r2SCAN+rVV10 run on Ag2Pd in I4/mmm finished: shear modulus = 39 GPa, Young's modulus = 106 GPa
r2SCAN+U run on Ba2FFe2LaO6 in P4/nmm finished: calculated density = 6.23 g/cm³, energy relative to the most stable decomposition products = 0 meV per atom
r2SCAN+rVV10 run on lithium aluminum telluride in P-4m2, face: (0 0 1) finished: {001} Wulff area fraction = 11 %
RPBE run on CrB-type nickel monoboride, (010)-oriented surface finished: Ead of C using RPBE = 3.01 eV
r2SCAN+rVV10 run on CaMgO6PbW in Pc finished: incompressibility = 149 GPa
r²SCAN run on AlGa3N4 in Pmn21 finished: net magnetic moment μ = 0.00 μB/atom
r2SCAN+rVV10 run on HgZn4TeSe4 in Imm2 finished: net magnetic moment μ = 0.00 μB/atom
HSE run on α-mercuric chromate finished: calculated band gap = 3.00 eV